Simulation summary

| formula | case | method | remark | Bader atomic charge q(C) in the electronic ground state [e] | final-state Bader charge of C, including the core-hole charge [e] | increase in the adsorbate's Bader electron population with the core hole (an overestimate of the charge transfer) | peak-to-peak variation of the initial-state carbon 1s shift among like atoms [eV] |
|---|---|---|---|---|---|---|---|
| α-cristobalite SiO2(101) surface with 4.9 single silanol groups per nm² | C atom (in C3H9OSi; bonded to 3 H and Si; one of 2 alike) of the adsorbed product of the step O-SiMe3* + H2O2 → O-SiMe2(OMe)* + H2O (earlier: SiMe3(NMe2) binds at O-H and loses NMe2 as HNMe2), coverage 0.61 × 10¹⁴ cm⁻² | r2SCAN on r2SCAN+rVV10 geometries | the product may have lower forms | -0.78 | -1.43 | 0.07 | 0.13 |